Simulation summary

Calculations on BaCa4Cd (No. 123) ((001)-plane biaxial strain: +1.5%) with PET-OMAD-S (machine-learned potential) yield a total energy per atom referenced to zero strain of 1.178 meV per atom and a mean in-plane stress (negative in compression) of 0.329 GPa. With r²SCAN+SOC, we obtain for CdZnSi2SbP3 (No. 1) a heat of formation of -0.21 eV atom⁻¹.